According to r2SCAN, monoclinic Na2H2ClF3 in Pm, No. 6 has a maximum zone-centre vibrational frequency of the computational cell of 2183 1/cm and an energy of mixing ΔE_mix (reference states: NaHF2 and NaHCl2, both in space group Pnnm) of 31.18 meV per atom.
According to HSE06, BaSr2Pb3Se4S2 in C2 has a maximum zone-centre vibrational frequency of the computational cell of 203.7 1/cm and an energy of mixing ΔE_mix (reference states: BaSr2Pb3S6 and BaSr2Pb3Se6, both in space group C2/m) of 7.156 meV per atom.
At the HSE06 level, Y4Al3GaO12 in P-1 shows a maximum zone-centre vibrational frequency of the computational cell of 727.1 1/cm and an energy of mixing ΔE_mix (reference states: YGaO3 and YAlO3, both in space group Pnma) of 4.461 meV per atom.
At the HSE06 level, tetragonal CoGa2Se4 in I-42m, No. 121 (+0.75% (001) biaxial strain) shows a maximum zone-centre vibrational frequency of the computational cell of 292.2 1/cm, a largest local magnetic moment (spin contribution) of 2.589 μB, a strain energy of 0.742 meV per atom and a mean in-plane stress σ_∥ (positive = tensile) of 0.623 GPa.
At the PET-OMat-S (machine-learned potential) level, monoclinic ordered Sn0.25Ge0.75 in Cm, No. 8 shows a maximum zone-centre vibrational frequency of the computational cell of 259.8 1/cm.
At the r2SCAN+D3(BJ)-ATM level, rhombohedral Ag3ScCl6 in R-3, No. 148 shows a maximum zone-centre vibrational frequency of the computational cell of 293.0 1/cm.
According to PBEsol, cubic Ca2ScTaO6 in Fm-3m, No. 225 has a maximum zone-centre vibrational frequency of the computational cell of 906.5 1/cm.
At the HSE06+D3(BJ) level, triclinic MoOBr4 in P1, No. 1 shows a maximum zone-centre vibrational frequency of the computational cell of 1018 1/cm.
According to r2SCAN+D3(BJ), monoclinic BiSb3S4F4 in Pm, No. 6 has a maximum zone-centre vibrational frequency of the computational cell of 353.9 1/cm.
At the PET-OMat-S (machine-learned potential) level, L10 ZnPt in P4/mmm, No. 123 shows a maximum zone-centre vibrational frequency of the computational cell of 206.9 1/cm.
At the PET-OMat-S (machine-learned potential) level, orthorhombic WMnO4 in Cmmm, No. 65 (remark: doubtful: it relaxed to a cell whose proportions differ from the given one's by over 8%) shows a maximum zone-centre vibrational frequency of the computational cell of 780.7 1/cm.
According to r2SCAN+D3(BJ), monoclinic HfZrTiSe4S2 in Cm, No. 8 has a maximum zone-centre vibrational frequency of the computational cell of 327.4 1/cm.
According to r2SCAN, orthorhombic Ti3Mn3IrRh2Sn3 in Imm2, No. 44 has a maximum zone-centre vibrational frequency of the computational cell of 281.1 1/cm and an energy of mixing ΔE_mix (reference states: TiMnRhSn and TiMnIrSn, both in space group F-43m) of -0.404 meV per atom.
According to PET-OMAD-S (machine-learned potential), MoW3Ge8 in Immm has a maximum zone-centre vibrational frequency of the computational cell of 257.5 1/cm and an energy of mixing ΔE_mix (reference states: WGe2 and MoGe2, both in space group I4/mmm) of -0.288 meV per atom.
According to r2SCAN+D3(BJ), monoclinic Ag3Al2GaO6 in C2/m, No. 12 has a maximum zone-centre vibrational frequency of the computational cell of 707.7 1/cm and an energy of mixing ΔE_mix (reference states: AgAlO2 and AgGaO2, both in space group R-3m) of 4.454 meV per atom.
At the r2SCAN level, tetragonal NbVF6 in I4/mmm, No. 139 (+1% [110] uniaxial strain, lateral dimensions fixed) shows a maximum zone-centre vibrational frequency of the computational cell of 594.4 1/cm, a largest local magnetic moment (spin contribution) of 2.258 μB, a strain energy of 1.205 meV per atom and a uniaxial stress (tension positive) of 2.330 GPa.
According to PBEsol, cubic VCoSi in F-43m, No. 216 has a maximum zone-centre vibrational frequency of the computational cell of 414.0 1/cm.
According to HSE06, monoclinic Lu2BiSbO8 in C2, No. 5 has a maximum zone-centre vibrational frequency of the computational cell of 726.1 1/cm and an energy of mixing ΔE_mix (reference states: LuBiO4 and LuSbO4, both in space group C2/c) of 6.842 meV per atom.
At the PBEsol level, tetragonal RuRhSn4 in I422, No. 97 shows a maximum zone-centre vibrational frequency of the computational cell of 237.1 1/cm.
According to r2SCAN, monoclinic magnesium telluride in Cm, No. 8 has a maximum zone-centre vibrational frequency of the computational cell of 278.8 1/cm.
According to r2SCAN, orthorhombic BaMgCdSb2 in F222, No. 22 has a maximum zone-centre vibrational frequency of the computational cell of 236.6 1/cm and an energy of mixing ΔE_mix (reference states: BaMg2Sb2 and BaCd2Sb2, both in space group I4/mmm) of -10.83 meV per atom.
At the r2SCAN+D3(BJ) level, orthorhombic LiZrNO in Pmmn, No. 59 shows a maximum zone-centre vibrational frequency of the computational cell of 612.8 1/cm.
At the PET-OMat-S (machine-learned potential) level, orthorhombic ordered Cd0.5Zn0.5Te in Pmc21, No. 26 shows a maximum zone-centre vibrational frequency of the computational cell of 168.2 1/cm.
According to r2SCAN+D3(BJ), orthorhombic FrAuS in Cmcm, No. 63 has a maximum zone-centre vibrational frequency of the computational cell of 336.1 1/cm.